Computed values

compound & case & method & remark & result \\
\hline
amorphous In-Ga-Zn oxide (In:Ga:Zn = 2:1:1) & O atom (neighbours Ga at 1.82 Å (which has 5 O), In at 2.15 Å (6 O), In at 2.30 Å (6 O), In at 2.53 Å (6 O)), defect-free, quenched sample 8, 1 eV broadening, energy scale calibrated to ZnO's measured peak & LAK with a full core hole on r2SCAN geometries & not checked against measurements; a learned potential made the glass & σ$_{peak}$ (O K-edge absorption, 1st of 3 peaks) 1.14 Mb; O K-edge absorption cross section at the 2nd of 3 peaks 0.74 Mb; σ$_{peak}$ (O K-edge XAS, peak 3 of 3) 0.40 Mb \\
amorphous InGaZnO$_4$ generated with a cooling rate of 270 K/ps & O atom (neighbours Ga at 1.90 Å (which has 4 O), Ga at 1.91 Å (4 O), Zn at 2.11 Å (5 O), In at 2.27 Å (5 O)), defect-free, quenched sample 7, 1 eV broadening, energy scale calibrated to ZnO's measured peak & r2SCAN with half a core hole & not checked against measurements; a learned potential made the glass & σ$_{peak}$ (O K-edge absorption, 1st of 3 peaks) 0.92 Mb; O K-edge absorption cross section at the 2nd of 3 peaks 1.15 Mb; σ$_{peak}$ (O K-edge XAS, peak 3 of 3) 1.33 Mb \\
amorphous gallium-zinc oxide (5:1 Ga:Zn) & O atom (of a hydroxyl; neighbours Ga at 1.92 Å (which has 5 O), Ga at 1.95 Å (4 O); H at 0.989 Å; 0.99 Å from the defect) at interstitial H (charge +1; as a hydroxyl; nearest metals Ga at 2.4 Å, Ga at 2.4 Å, Ga at 2.4 Å, Ga at 2.5 Å and Ga at 2.9 Å), 1 eV broadening, energy scale calibrated to ZnO's measured peak & LAK with a full core hole on r2SCAN geometries & not checked against measurements; a learned potential made the glass & O K-edge peak absorption cross section (single peak) 1.55 Mb \\
amorphous In-Ga oxide (In:Ga = 2:1) & O atom (neighbours Ga at 1.86 Å (which has 4 O), In at 2.06 Å (6 O), In at 2.09 Å (6 O)), defect-free, quenched sample 7, 1 eV broadening, energy scale calibrated to ZnO's measured peak & r2SCAN with half a core hole & not checked against measurements; a learned potential made the glass & σ$_{peak}$ (O K-edge absorption, 1st of 2 peaks) 0.79 Mb; O K-edge absorption cross section at the 2nd of 2 peaks 0.96 Mb \\
amorphous 1:3:2 indium-gallium-zinc oxide & O atom (neighbours Ga at 1.94 Å (which has 4 O), Zn at 1.98 Å (4 O), Ga at 1.99 Å (6 O); 2.19 Å from the defect) at an O vacancy (charge 0; the missing O was bonded to 3 Ga; nearest metals Ga at 1.6 Å, Ga at 2.5 Å, Zn at 2.6 Å, Ga at 2.6 Å and Ga at 3.3 Å), 1 eV broadening, energy scale calibrated to ZnO's measured peak & r2SCAN with half a core hole & not checked against measurements; a learned potential made the glass & σ$_{peak}$ (O K-edge absorption, 1st of 3 peaks) 1.14 Mb; O K-edge absorption cross section at the 2nd of 3 peaks 0.91 Mb; σ$_{peak}$ (O K-edge XAS, peak 3 of 3) 0.90 Mb \\
amorphous indium-zinc oxide (2:1 In:Zn) & O atom (neighbours Zn at 1.94 Å (which has 4 O), In at 2.15 Å (6 O), Zn at 2.21 Å (5 O), In at 2.23 Å (5 O)), defect-free, quenched sample 4, 1 eV broadening, energy scale calibrated to ZnO's measured peak & r2SCAN with half a core hole & not checked against measurements; a learned potential made the glass & σ$_{peak}$ (O K-edge absorption, 1st of 4 peaks) 1.05 Mb; O K-edge absorption cross section at the 2nd of 4 peaks 0.70 Mb; σ$_{peak}$ (O K-edge XAS, peak 3 of 4) 0.86 Mb; O K-edge XAS intensity at the top of peak 4 of 4 (as a cross section) 0.65 Mb \\
amorphous 2:3:1 indium-gallium-zinc oxide & O atom (neighbours In at 2.08 Å (which has 5 O), In at 2.08 Å (6 O), Zn at 2.15 Å (5 O), In at 2.50 Å (5 O); 3.76 Å from the defect) at an O vacancy (charge 0; the missing O was bonded to 3 In and 1 Ga; nearest metals In at 1.7 Å, In at 2.3 Å, Ga at 2.5 Å, Ga at 2.8 Å and In at 2.8 Å), 1 eV broadening, energy scale calibrated to ZnO's measured peak & r2SCAN with half a core hole & not checked against measurements; a learned potential made the glass & σ$_{peak}$ (O K-edge absorption, 1st of 3 peaks) 0.79 Mb; O K-edge absorption cross section at the 2nd of 3 peaks 0.96 Mb; σ$_{peak}$ (O K-edge XAS, peak 3 of 3) 0.35 Mb \\
amorphous 4:2:3 indium-gallium-zinc oxide & O atom (neighbours Ga at 1.87 Å (which has 4 O), Zn at 2.07 Å (5 O), In at 2.12 Å (6 O), In at 2.30 Å (6 O)), defect-free, quenched sample 6, 1 eV broadening, energy scale calibrated to ZnO's measured peak & r2SCAN with half a core hole & not checked against measurements; a learned potential made the glass & σ$_{peak}$ (O K-edge absorption, 1st of 3 peaks) 1.02 Mb; O K-edge absorption cross section at the 2nd of 3 peaks 1.04 Mb; σ$_{peak}$ (O K-edge XAS, peak 3 of 3) 0.44 Mb \\
amorphous gallium-zinc oxide (1:5 Ga:Zn) & O atom (neighbours Ga at 1.85 Å (which has 5 O), Zn at 1.89 Å (4 O), Zn at 1.97 Å (4 O), Zn at 2.14 Å (4 O)), defect-free, quenched sample 6, 1 eV broadening, energy scale calibrated to ZnO's measured peak & LAK with a full core hole on r2SCAN geometries & not checked against measurements; a learned potential made the glass & σ$_{peak}$ (O K-edge absorption, 1st of 2 peaks) 1.16 Mb; O K-edge absorption cross section at the 2nd of 2 peaks 0.55 Mb \\
amorphous In-Ga-Zn oxide (In:Ga:Zn = 2:1:3) & O atom (of a hydroxyl; neighbours Zn at 1.98 Å (which has 4 O), Zn at 2.00 Å (4 O), Zn at 2.09 Å (4 O); H at 1.022 Å; 1.02 Å from the defect) at interstitial H (charge +1; as a hydroxyl; nearest metals Zn at 2.3 Å, Zn at 2.3 Å, Zn at 2.7 Å, Zn at 2.7 Å and Ga at 2.8 Å), 1 eV broadening, energy scale calibrated to ZnO's measured peak & r2SCAN with half a core hole & not checked against measurements; a learned potential made the glass & σ$_{peak}$ (O K-edge absorption, 1st of 2 peaks) 1.06 Mb; O K-edge absorption cross section at the 2nd of 2 peaks 1.26 Mb \\
amorphous In-Ga-Zn oxide (In:Ga:Zn = 10:1:1) & O atom (neighbours Ga at 1.87 Å (which has 4 O), Ga at 1.88 Å (4 O), In at 2.07 Å (4 O)), defect-free, quenched sample 6, 1 eV broadening, energy scale calibrated to ZnO's measured peak & r2SCAN with half a core hole & not checked against measurements; a learned potential made the glass & σ$_{peak}$ (O K-edge absorption, 1st of 3 peaks) 1.12 Mb; O K-edge absorption cross section at the 2nd of 3 peaks 1.19 Mb; σ$_{peak}$ (O K-edge XAS, peak 3 of 3) 0.43 Mb \\
amorphous In-Ga oxide (In:Ga = 1:5) & O atom (neighbours Ga at 1.83 Å (which has 4 O), Ga at 1.88 Å (4 O), Ga at 2.14 Å (5 O)), defect-free, quenched sample 2, 1 eV broadening, energy scale calibrated to ZnO's measured peak & LAK with a full core hole on r2SCAN geometries & not checked against measurements; a learned potential made the glass & σ$_{peak}$ (O K-edge absorption, 1st of 2 peaks) 1.04 Mb; O K-edge absorption cross section at the 2nd of 2 peaks 0.82 Mb \\
amorphous In-Ga-Zn oxide (In:Ga:Zn = 1:3:6) & O atom (neighbours Ga at 1.83 Å (which has 4 O), Zn at 1.93 Å (4 O), Zn at 1.93 Å (4 O)), defect-free, quenched sample 7, 1 eV broadening, energy scale calibrated to ZnO's measured peak & r2SCAN with a full core hole & not checked against measurements; a learned potential made the glass & σ$_{peak}$ (O K-edge absorption, 1st of 2 peaks) 0.94 Mb; O K-edge absorption cross section at the 2nd of 2 peaks 1.14 Mb \\
amorphous gallium-zinc oxide (1:1 Ga:Zn) & mean spectrum of 8 random O atoms, defect-free, quenched sample 5, 1 eV broadening, energy scale calibrated to ZnO's measured peak & LAK with a full core hole on r2SCAN geometries & not checked against measurements; a learned potential made the glass & O K-edge peak absorption cross section (single peak) 1.01 Mb \\
amorphous In-Ga oxide (In:Ga = 3:1) & O atom (neighbours Ga at 1.86 Å (which has 4 O), In at 2.23 Å (5 O), In at 2.26 Å (6 O), In at 2.59 Å (6 O); 2.4 Å from the defect) at an O vacancy (charge +2; the missing O was bonded to 3 In and 1 Ga; nearest metals In at 1.9 Å, In at 2.2 Å, Ga at 2.4 Å, In at 2.6 Å and In at 3.3 Å), 1 eV broadening, energy scale calibrated to ZnO's measured peak & LAK with a full core hole on r2SCAN geometries & not checked against measurements; a learned potential made the glass & σ$_{peak}$ (O K-edge absorption, 1st of 3 peaks) 1.26 Mb; O K-edge absorption cross section at the 2nd of 3 peaks 0.73 Mb; σ$_{peak}$ (O K-edge XAS, peak 3 of 3) 0.35 Mb \\
amorphous 3:1:2 indium-gallium-zinc oxide & O atom (neighbours Zn at 1.87 Å (which has 4 O), Ga at 1.97 Å (5 O), In at 2.13 Å (6 O), In at 2.34 Å (7 O)), defect-free, quenched sample 6, 1 eV broadening, energy scale calibrated to ZnO's measured peak & r2SCAN with half a core hole & not checked against measurements; a learned potential made the glass & σ$_{peak}$ (O K-edge absorption, 1st of 3 peaks) 1.29 Mb; O K-edge absorption cross section at the 2nd of 3 peaks 0.56 Mb; σ$_{peak}$ (O K-edge XAS, peak 3 of 3) 0.59 Mb \\
amorphous gallium-zinc oxide (2:1 Ga:Zn) & O atom (of a hydroxyl; neighbours Ga at 1.84 Å (which has 4 O), Zn at 1.89 Å (4 O); H at 0.987 Å; 0.99 Å from the defect) at interstitial H (charge +1; as a hydroxyl; nearest metals Zn at 2.4 Å, Ga at 2.5 Å, Ga at 2.8 Å, Ga at 2.8 Å and Ga at 2.9 Å), 1 eV broadening, energy scale calibrated to ZnO's measured peak & LAK with a full core hole on r2SCAN geometries & not checked against measurements; a learned potential made the glass; includes a lasting rearrangement of the glass & σ$_{peak}$ (O K-edge absorption, 1st of 2 peaks) 1.21 Mb; O K-edge absorption cross section at the 2nd of 2 peaks 1.33 Mb \\
amorphous gallium-zinc oxide (1:2 Ga:Zn) & O atom (neighbours Zn at 1.93 Å (which has 4 O), Zn at 1.97 Å (4 O), Zn at 2.02 Å (4 O), Ga at 2.07 Å (5 O)), defect-free, quenched sample 7, 1 eV broadening, energy scale calibrated to ZnO's measured peak & r2SCAN with half a core hole & not checked against measurements; a learned potential made the glass & σ$_{peak}$ (O K-edge absorption, 1st of 3 peaks) 1.13 Mb; O K-edge absorption cross section at the 2nd of 3 peaks 1.07 Mb; σ$_{peak}$ (O K-edge XAS, peak 3 of 3) 0.82 Mb \\
amorphous indium-gallium oxide (1:2 In:Ga) & O atom (neighbours Ga at 1.82 Å (which has 4 O), Ga at 1.94 Å (5 O), Ga at 1.96 Å (5 O); 2.17 Å from the defect) at an O vacancy (charge +2; the missing O was bonded to 2 In and 1 Ga; nearest metals Ga at 2.1 Å, In at 2.2 Å, In at 2.4 Å, Ga at 2.9 Å and Ga at 3.4 Å), 1 eV broadening, energy scale calibrated to ZnO's measured peak & r2SCAN with a full core hole & not checked against measurements; a learned potential made the glass & σ$_{peak}$ (O K-edge absorption, 1st of 3 peaks) 1.32 Mb; O K-edge absorption cross section at the 2nd of 3 peaks 0.93 Mb; σ$_{peak}$ (O K-edge XAS, peak 3 of 3) 0.43 Mb \\
amorphous In-Zn oxide (In:Zn = 1:5) & O atom (neighbours Zn at 1.94 Å (which has 4 O), Zn at 1.94 Å (4 O), Zn at 2.10 Å (5 O), In at 2.23 Å (6 O)), defect-free, quenched sample 3, 1 eV broadening, energy scale calibrated to ZnO's measured peak & r2SCAN with a full core hole & not checked against measurements; a learned potential made the glass & σ$_{peak}$ (O K-edge absorption, 1st of 3 peaks) 1.20 Mb; O K-edge absorption cross section at the 2nd of 3 peaks 0.86 Mb; σ$_{peak}$ (O K-edge XAS, peak 3 of 3) 0.41 Mb \\
amorphous In-Zn oxide (In:Zn = 1:2) & O atom (neighbours Zn at 1.97 Å (which has 4 O), Zn at 1.98 Å (4 O), In at 2.10 Å (6 O), In at 2.27 Å (6 O)), defect-free, quenched sample 5, 1 eV broadening, energy scale calibrated to ZnO's measured peak & r2SCAN with half a core hole & not checked against measurements; a learned potential made the glass & σ$_{peak}$ (O K-edge absorption, 1st of 2 peaks) 0.95 Mb; O K-edge absorption cross section at the 2nd of 2 peaks 1.07 Mb \\
amorphous 5:1:6 indium-gallium-zinc oxide & O atom (neighbours Ga at 1.84 Å (which has 5 O), Zn at 1.99 Å (5 O), Zn at 2.06 Å (5 O), In at 2.11 Å (5 O)), defect-free, quenched sample 5, 1 eV broadening, energy scale calibrated to ZnO's measured peak & r2SCAN with half a core hole & not checked against measurements; a learned potential made the glass & σ$_{peak}$ (O K-edge absorption, 1st of 3 peaks) 1.20 Mb; O K-edge absorption cross section at the 2nd of 3 peaks 0.72 Mb; σ$_{peak}$ (O K-edge XAS, peak 3 of 3) 0.80 Mb \\
amorphous 4:1:1 indium-gallium-zinc oxide & O atom (neighbours In at 2.09 Å (which has 6 O), In at 2.10 Å (5 O), In at 2.11 Å (6 O)), defect-free, quenched sample 5, 1 eV broadening, energy scale calibrated to ZnO's measured peak & r2SCAN with half a core hole & not checked against measurements; a learned potential made the glass & σ$_{peak}$ (O K-edge absorption, 1st of 3 peaks) 1.18 Mb; O K-edge absorption cross section at the 2nd of 3 peaks 0.88 Mb; σ$_{peak}$ (O K-edge XAS, peak 3 of 3) 0.96 Mb \\
amorphous In-Zn oxide (In:Zn = 1:3) & O atom (neighbours Zn at 1.97 Å (which has 4 O), Zn at 2.02 Å (4 O), Zn at 2.04 Å (4 O), In at 2.22 Å (6 O)), defect-free, quenched sample 5, 1 eV broadening, energy scale calibrated to ZnO's measured peak & r2SCAN with a full core hole & not checked against measurements; a learned potential made the glass & σ$_{peak}$ (O K-edge absorption, 1st of 2 peaks) 1.17 Mb; O K-edge absorption cross section at the 2nd of 2 peaks 0.43 Mb \\